Mg2GeO4 (space group P-3m1) by PBE -> energy of formation -2.30 eV/atom
ZnS (space group P63/mmc) by LDA (remark: doubtful: it includes the strain energy of another functional's geometry) -> energy relative to the P63mc structure 305.4 meV/atom
Ga3PAs2 (space group P3m1), -3% uniaxial deformation along [1-100] by GLLB-SC -> computed band gap 1.21 eV
Ga3PAsSb (space group Cm) by MACE-MPA-0 (machine-learned potential) -> shear modulus (Hill average) 33.07 GPa, Young's modulus (Hill average) 84.12 GPa
GeSi5C6 (space group P31m) by PET-OMAD-S+D3(BJ) (machine-learned potential) -> energy of formation -0.20 eV/atom
Sr3HfSn2O9 (space group P4/mmm) by SevenNet-0 (machine-learned potential) (remark: without LO-TO splitting) -> top optical phonon 746 cm-1
HfZrO4 (space group R-3m), with the lattice vectors of HfTiO4 by vdW-DF -> hole mass (harmonic mean over directions) 0.714 m_e
In3GaS6 (space group R3), biaxially strained by +1.5% in the (0001) plane by r²SCAN -> mean electron mass 0.09 m_e
Y2ScInN4 (space group C2/m), biaxially strained by +2% in the (100) plane by PBE (remark: without LO-TO splitting) -> top optical phonon 532 cm-1
MoTe2 (space group Pa-3), 1.5 GPa by LDA -> computed band gap 0.00 eV; vs experiment: MoTe2 (2H) at ambient pressure: band gap 1.0 eV (approximate value)
Hg2BiBr (space group R-3m) by LDA (VWN)+SOC -> density of states within about 0.2 eV of the Fermi level 0.542 states/eV per atom, mean Fermi velocity 4.217 10⁵ m/s
lacunar spinel Mo4AlS8 (space group F-43m) by r²SCAN -> largest spin moment on one atom 0.170 μB